Simulation summary

We ran DFT-HSE06 on Ga3AlN4 (No. 6) and found that its lattice thermal conductivity in its best direction at 300 K by the Boltzmann equation in HSE06 is 167.63 W/(m K). When chalcopyrite ZnSiP2 (temperature: 300) is calculated with DFT-HSE06, the lattice thermal conductivity in its best direction at 300 K by the Boltzmann equation in HSE06 is 28.00 W/(m K), the mean lattice thermal conductivity with one isotope of each element at 300 K by the Boltzmann equation in HSE06 is 28.46 W/(m K), the share of the heat-carrying phonons' scattering that is by four-phonon collisions at 300 K by the Boltzmann equation in HSE06 is 5.9 %, the free path beyond which half of the heat is carried at 300 K by the Boltzmann equation in HSE06 is 521.5 nm, the lattice thermal conductivity along a at 300 K by the Boltzmann equation in HSE06 is 27.19 W/(m K) and the lattice thermal conductivity along b at 300 K by the Boltzmann equation in HSE06 is 27.19 W/(m K). We ran DFT-HSE06 on RuSi2 (Cmce) and found that its lattice thermal conductivity in its best direction at 300 K by the Boltzmann equation in HSE06 is 23.77 W/(m K). We ran DFT-HSE06 on HfAsTe (No. 71) (temperature: 300) (remark: without scattering by electrons; metallic, and in good metals electrons carry most of the heat; the lattice part leaves out scattering by electrons, so may be too high) and found that its lattice thermal conductivity in its best direction at 300 K by the Boltzmann equation in HSE06 is 16.27 W/(m K), its mean lattice thermal conductivity with one isotope of each element at 300 K by the Boltzmann equation in HSE06 is 15.09 W/(m K), its lattice thermal conductivity along a at 300 K by the Boltzmann equation in HSE06 is 15.26 W/(m K), its lattice thermal conductivity along b at 300 K by the Boltzmann equation in HSE06 is 16.27 W/(m K) and its lattice thermal conductivity along c at 300 K by the Boltzmann equation in HSE06 is 11.27 W/(m K). When SrHfGeO5 (No. 15) is calculated with DFT-HSE06, the lattice thermal conductivity in its best direction at 300 K by the Boltzmann equation in HSE06 is 3.84 W/(m K). When Zn3In2Te6 (R3) is calculated with DFT-HSE06, the lattice thermal conductivity in its best direction at 300 K by the Boltzmann equation in HSE06 is 3.15 W/(m K). When BaAl2Sb2O7 (No. 155) is calculated with DFT-HSE06, the lattice thermal conductivity in its best direction at 300 K by the Boltzmann equation in HSE06 is 3.16 W/(m K). When In4SbAs3 (P-43m) (temperature: 300) is calculated with DFT-HSE06, the lattice thermal conductivity in its best direction at 300 K by the Boltzmann equation in HSE06 is 17.09 W/(m K), the mean lattice thermal conductivity with one isotope of each element at 300 K by the Boltzmann equation in HSE06 is 17.13 W/(m K), the share of the heat-carrying phonons' scattering that is by four-phonon collisions at 300 K by the Boltzmann equation in HSE06 is 16.4 %, the free path beyond which half of the heat is carried at 300 K by the Boltzmann equation in HSE06 is 317.8 nm, the lattice thermal conductivity along a at 300 K by the Boltzmann equation in HSE06 is 17.09 W/(m K) and the lattice thermal conductivity along b at 300 K by the Boltzmann equation in HSE06 is 17.09 W/(m K).